Simulation summary

At the LDA level, an Au<sub>Co</sub> center in CsCl-type CoSi (Pm-3m) (12.5% Au-doped) shows a density of states within about 0.4 eV of the Fermi energy of 0.839 states/eV per atom, a cell spin magnetic moment of 0.001 Bohr magnetons and a highest spin moment of any atom of 0.000 Bohr magnetons.
At the optB88-vdW level, Ti<sub>4</sub>Nb<sub>4</sub>Zn (I4/mmm) shows a density of states within about 0.4 eV of the Fermi energy of 1.253 states/eV per atom.
According to MS0, KLaFe<sub>2</sub>O<sub>6</sub> (P4/mmm) has a density of states within about 0.4 eV of the Fermi energy of 0.225 states/eV per atom, a spin polarization around the Fermi energy of -19.03 % and a highest spin moment of any atom of 3.316 Bohr magnetons.
At the r2SCAN level, YIrSi (Pnma) shows a density of states within about 0.4 eV of the Fermi energy of 0.374 states/eV per atom.
At the optB88-vdW level, a neutral Pt vacancy in Pt3Te8 (R-3) (33-atom cell) shows a density of states within about 0.4 eV of the Fermi energy of 0.484 states/eV per atom.
According to HSE06, ZrTiPd<sub>2</sub>Cu<sub>2</sub>Al<sub>2</sub> (P-4m2) has a density of states within about 0.4 eV of the Fermi energy of 0.334 states/eV per atom.
According to HSE06, TaNbGe (Pnma) has a density of states within about 0.4 eV of the Fermi energy of 0.296 states/eV per atom.
At the r²SCAN+rVV10 level, a neutral Re-on-Se antisite (site 2 of 4) in Nb2MoReSe8 (Pmm2) (24-atom cell) shows a density of states within about 0.4 eV of the Fermi energy of 0.349 states/eV per atom.
At the PBEsol level, a N<sub>O</sub> center (site 2 of 2) in Sc<sub>2</sub>VAlO<sub>6</sub> (R3) (16.7% N-doped) shows a density of states within about 0.4 eV of the Fermi energy of 0.134 states/eV per atom, a spin polarization around the Fermi energy of 90.74 %, a cell spin magnetic moment of 1 Bohr magnetons and a highest spin moment of any atom of 0.740 Bohr magnetons.
At the revTPSS level, Fe substituting for W (6-fold site) in NbWS3Te (Pmm2) (25% Fe) shows a density of states within about 0.4 eV of the Fermi energy of 0.410 states/eV per atom.
At the HSE06 level, a neutral Mg-on-Ca antisite in CaMg4Rh (Pmma) (24-atom cell) shows a density of states within about 0.4 eV of the Fermi energy of 0.422 states/eV per atom.
According to PBEsol, a neutral v<sub>Ti</sub> center (site 6 of 7) in Ti<sub>7</sub>VC<sub>2</sub>N<sub>6</sub> (P1) (periodic cell with 32 atoms) has a density of states within about 0.4 eV of the Fermi energy of 0.376 states/eV per atom.
According to HSE06, a neutral Ga<sub>C</sub> center in Ti<sub>2</sub>GaC (R-3m) (periodic cell with 28 atoms) has a density of states within about 0.4 eV of the Fermi energy of 0.296 states/eV per atom.
At the HSE06 level, a neutral V<sub>Sc</sub> center (6-fold site) in Sc<sub>3</sub>BC<sub>3</sub> (P4/mmm) (periodic cell with 28 atoms) shows a density of states within about 0.4 eV of the Fermi energy of 0.146 states/eV per atom.
According to SOGGA, LiCo<sub>6</sub>Ge<sub>6</sub> (P6/mmm) has a density of states within about 0.4 eV of the Fermi energy of 0.778 states/eV per atom.
According to r²SCAN+rVV10, SiGe<sub>2</sub>Sb<sub>3</sub>Te<sub>9</sub> (Cm) has a density of states within about 0.4 eV of the Fermi energy of 0.440 states/eV per atom.